Computed values

compound, symmetry, system, functional, remark, result
Si(110) slab with H atoms on the remaining surface sites, -, "band of the antisymmetric deformation of CH3 bonded to Si (2 modes per cell) at the reacting site after the step SiH3CH3(g) → SiH2CH3* + H* (at two bonded surface atoms (bare Si and bare Si)), cell covering 1.3 square nanometres", r2SCAN+rVV10, the product may have lower forms, intensity-weighted band centre (harmonic) 1441 cm⁻¹; harmonic wavenumber after deuteration (H → D) 1041 cm⁻¹
reaction Ru(C6H6)(chd)* → Ru(cyclo[CH2CHCHCHCHCH])(C6H6)* + H* on Ru(0001) precovered with 10.1 H per nm², -, "1.59 nm² cell, chd: 1,3-cyclohexadiene", rev-vdW-DF2, this method missed its lab check on clean surfaces' barriers; the search may have missed a lower arrangement of the layer; any barrier to entering the layer is left out, apparent activation energy relative to the gas-phase reactant -0.27 eV
amorphous indium gallium zinc oxide with an atomic ratio of In:Ga:Zn = 3:2:1, -, "O atom (bonded to 1 In and 2 Ga; 3.78 Å from the defect) at interstitial H (charge +1; as a hydroxyl; nearest metals In at 2.6 Å, Ga at 2.6 Å, In at 2.8 Å, In at 3.1 Å and In at 3.1 Å)", HSE06 on r2SCAN geometries, "such values missed their lab check; a learned potential made the glass; includes a lasting rearrangement of the glass; the sign means little, as η is near 1", nuclear quadrupole coupling constant C_Q of ¹⁷O -4.61 MHz
Pt(111) with 0.9 Cl per nm² on its terrace, -, "etch step *Pt + *Cl → PtCl(g) (the Pt is an adatom, and takes Cl from the terrace), 1.07 nm² cell", RPBE//r2SCAN+rVV10, not checked against measurements; its electronic state is in doubt; the open-shell product is less sure, energy of reaction with the products at infinite separation 2.36 eV; desorption energy (E_des) of the gas-phase product 2.94 eV; ΔE_des of the volatile product from its most stable adsorbed configuration located 3.48 eV
IrO2, P42/mnm, "Ru migration by the vacancy mechanism, on Ir's site, paired with a vacancy of Ir", DFT-r2SCAN, not checked against measurements, impurity–vacancy binding energy (positive if attractive) 0.12 eV
splitting of adsorbed TaNBr2 into adsorbed TaNBr and one bromine adatom on the nitrogen-terminated (10-11) plane of epsilon-phase TaN, -, -, r2SCAN+rVV10//rev-vdW-DF2, the same calculation in rev-vdW-DF2 missed its lab check, activation barrier relative to the adsorbed reactant 0.33 eV
bcc Mo(110) roughened by a half-monolayer strip of its own atoms between two straight steps, -, "step separation ~12.9 Å, 70 Å² surface supercell", r2SCAN + Boltzmann transport, this method missed its lab check, "complement of the specularity parameter, 1 - p (0 for specular scattering) 0.515; one surface's contribution to (ρ − ρ0)d in a thick film, averaged over all current directions 5.42 μΩ cm nm; (ρ − ρ_bulk)·t per surface of a thick film (current along [1-1-1], ∥ steps) 3.41 μΩ cm nm; thick-film resistivity increase times thickness per surface for current along [1-12], perpendicular to the steps 7.50 μΩ cm nm"
InGaZnO4 quenched into the amorphous state at 270 K ps⁻¹, -, "O atom (bonded to 2 In and 1 Zn; 3.51 Å from the defect) at interstitial H (charge -1; as a hydroxyl; nearest metals In at 2.7 Å, In at 2.8 Å, Ga at 3.2 Å, In at 3.5 Å and Zn at 3.5 Å)", HSE06 on r2SCAN geometries, "such values missed their lab check; a learned potential made the glass; it may ionize in a larger cell; metals trap two of the electrons, and in HSE06 such forms are almost never as stable as charge +1", nuclear quadrupole coupling constant C_Q of ¹⁷O 5.71 MHz
corundum-type gallium(III) oxide, -, "In_Ga center, uncharged defects, concentration 1×10^20 cm^-3", PBEsol (partly with r2SCAN force constants) + T-matrix and Boltzmann transport, the same calculation in r2SCAN missed its lab check, average phonon-defect scattering rate at 1.5 THz due to force-constant changes only 0.15 ns⁻¹; average phonon-defect scattering rate at 2 THz due to force-constant changes only 0.52 ns⁻¹; average phonon-defect scattering rate at 3 THz due to force-constant changes only 4.1 ns⁻¹; average phonon-defect scattering rate at 4 THz due to force-constant changes only 18 ns⁻¹; average phonon-defect scattering rate at 6 THz due to force-constant changes only 8.6 ns⁻¹; average phonon-defect scattering rate at 8 THz due to force-constant changes only 37 ns⁻¹
"GaN(0001), with OH on three in four of the top Ga atoms and H2O on the rest", -, "reaction O-H* + Hf(NMe2)4 → O-Hf(NMe2)3* + HNMe2 (first ligand exchange), cell cross-section 1.05 nm² parallel to the surface", RPBE//r2SCAN+rVV10, not checked against measurements; other bonds change too; the polar slab has an unscreened field, reaction energy from separated reactants to separated products -1.02 eV; reaction energy excluding product desorption (separated reactants to adsorbed products) 0.53 eV
"OH-terminated wz-CoO(0001), 5.7 bridge-bonded OH per nm², a model for cobalt's native oxide", -, "reaction C5H7O2* + H2O → Hacac + OH* at a full inhibitor layer of acetylacetone (enol) (bound by Hacac + OH* → C5H7O2* + H2O; 2.8 per nm²), in-plane cell area 1.40 nm², pressure of the gas 10 Pa", transition-state theory on HSE06-D3(BJ)//r2SCAN+rVV10, r2SCAN+rVV10 missed its lab check on layers' densities and losses; a higher saddle may lie on the way; a lower path may exist; the saddle may be that of another motion, log10(k_−1/s⁻¹) for the reverse step at 250 °C 12.6; log10 γ (γ = reaction probability per collision) at 250 °C -11.0
amorphous indium-gallium oxide (3:1 In:Ga), -, "Ga atom (neighbours O at 1.91, 1.91, 1.92 and 1.93 Å; H at 1.68 Å; nearest metal Ga at 3.21 Å; 1.68 Å from the defect) at interstitial H (charge -1; as H on metal; nearest metals Ga at 1.7 Å, In at 1.7 Å, Ga at 2.6 Å, In at 2.9 Å and In at 3.4 Å)", r2SCAN ΔSCF, "not checked against measurements; a learned potential made the glass; usually not the lowest form at this charge; includes a lasting rearrangement of the glass; without the cell's charged background, about 0.2 eV higher per unit of positive charge", Ga 2p core-level binding energy shift relative to the Ga average in the defect-free film -0.25 eV
amorphous Ta2O5 with 4.7 OH/nm², -, "bis(ethylcyclopentadienyl)ruthenium adsorbed on a full inhibitor layer of bis(dimethylamino)dimethylsilane (bound by SiMe2(NMe2)2 + H* → SiC4H12N* + C2H7N; 3.1 per nm²), in-plane cell area 1.27 nm², pressure of the gas 10 Pa", transition-state theory on rev-vdW-DF2//r2SCAN+rVV10, not checked against measurements; one patch of a glass that a learned potential made; the slab has a lower form; with estimated vibrations, "base-10 logarithm of the equilibrium fractional coverage of the intact adsorbate at 250 °C, without reactions -10.0"
amorphous indium gallium zinc oxide with an atomic ratio of In:Ga:Zn = 4:1:1, -, "O vacancy holding one H (charge 0; as H on metal; the missing O was bonded to 2 In, 1 Ga and 1 Zn; nearest metals Zn at 1.9 Å, In at 1.9 Å, Zn at 2.7 Å, In at 2.7 Å and In at 3.5 Å)", DFT-HSE06, not checked against measurements; a learned potential made the glass; it may ionize in a larger cell, energy with respect to the mean of the two adjacent charge states (positive means this state is never stable) 0.94 eV
amorphous In-Ga-Zn oxide (In:Ga:Zn = 5:1:6), -, "In atom (with a share of the trapped electrons; neighbours O at 2.03, 2.04, 2.21 and 2.26 Å; nearest metal Zn at 3.10 Å; 2.18 Å from the defect) at an O vacancy (charge 0; the missing O was bonded to 4 In; nearest metals In at 1.5 Å, In at 2.1 Å, In at 2.2 Å, In at 2.6 Å and Zn at 3.7 Å)", LAK ΔSCF on r2SCAN geometries, not checked against measurements; a learned potential made the glass, In 3d core-level binding energy shift relative to the In average in the defect-free film 0.16 eV
amorphous SiO2, -, "reaction Si-O + H2 → Si-H + H-O of one molecule with one Si-O bond, at one 1.62 Å bond picked as typical, with the attacked Si bonded to 4 O, and the leaving O to 2 Si at an angle of 139° to the bond", rev-vdW-DF2 on r2SCAN+rVV10 geometries, "barely checked against measurements; a learned potential made the glass; probably about 0.2 eV too low, to judge by coupled cluster on molecules; the highest of 2 saddles", ETS (vs. free gas + empty glass) 2.62 eV; activation energy relative to the molecule's lowest-energy state next to the bond 2.61 eV
"V_O defect in amorphous Ga-Zn oxide, Ga/Zn = 2/1", -, S6 (168-atom structural model), HISS, a learned potential made the glass; not checked against measurements; the highest saddle's energy is only estimated, "migration energy for long-range transport measured from the global-minimum site, charge state +2 1.53 eV"
TaSi2, P6222, "interstitial F, under 1 bar of F2, if no compound forms", PBEsol on rescaled r2SCAN geometries, not checked against measurements, log10 of the equilibrium concentration of dissolved F in atoms per host atom at 100 °C -19.0; log10 of the equilibrium concentration of dissolved F in atoms per host atom at 400 °C -12.4; log10 of the equilibrium concentration of dissolved F in atoms per host atom at 800 °C -9.2
"F–Ar pair (neutral atoms, isolated)", -, "lowest state found, E(AB) − E(A) − E(B)", scalar-relativistic Hartree-Fock, not checked against measurements, interaction energy at a separation of 1.4 Å 7.855 eV; interaction energy at a separation of 1.5 Å 5.786 eV; interaction energy at a separation of 1.6 Å 4.247 eV; interaction energy at a separation of 1.8 Å 2.224 eV; interaction energy at a separation of 2 Å 1.108 eV; interaction energy at a separation of 2.2 Å 0.533 eV
zirconium nitride (ZrN), No. 225, "vacancy-assisted manganese migration, replacing nitrogen, with a nitrogen-site vacancy as its partner", optB86b-vdW on r2SCAN geometries, not checked against measurements, impurity–vacancy binding energy (positive if attractive) 0.04 eV
rutile TiO2 codoped with 4 Al_Ti and 4 Sb_Ti per 8 f.u., -, "lowest arrangement found, stress-free, space group P-421m, the ideal rutile cell's axes a ≤ b, single domain at 0 K and fixed strain", DFT (LDA), the same calculation in r2SCAN+rVV10 missed its lab check; undoped rutile TiO2 comes out much too soft, ΔD/(ε0 ΔE) along b between E = ±1 MV/cm 11.7; P(1 MV/cm) − P(0) along b 0.95 μC/cm2; b-axis energy storage density (ESD) at 1 MV/cm 0.47 J/cm³
AlMe3 adsorbed on bare β-Si3N4(10-10), -, "coverage 0.76 per nm², reacted: split into AlCH3 (on N) and 2 × CH3 (on Si), 2 Al-C bonds opened", HSE06-D3//r2SCAN+rVV10, "not checked against measurements; counts from the monomer, though the vapour can be largely dimers", "adsorption energy with surface reaction, referenced to the gas-phase molecule (exothermic negative) -8.54 eV"
Zr-doped wurtzite GaN with Zr on 12.5% of cation sites and charge-compensating vacancies on 4.17% of cation sites, -, "zero external stress, random alloy modelled by one Ga40Zr6N48 SQS, no domain walls", DFT-PBEsol, the same calculation in r2SCAN+rVV10 missed its lab check, "piezoelectric charge constant d33 7.8 pm/V; piezoelectric charge constant d31 -2.8 pm/V; piezoelectric charge constant d15 -3.3 pm/V; d33,f (clamped film, along c) 5.75 pm/V"
3C-silicon carbide, No. 216, "Ba_Si center, q = +2, 4 unpaired spins, without phonon-carrier scattering", r2SCAN + T-matrix and Boltzmann transport, "this method missed its lab check on dopants that give free carriers; the defect's scattering is probably a little low; leaves out scattering by the defect's spin or reorientation; may not be converged in the phonon mesh; rough, as it's largely extrapolated to long waves", "κph (T = 300 K, n_def = 1 × 10²¹ cm⁻³) 47.7 W/(m K)"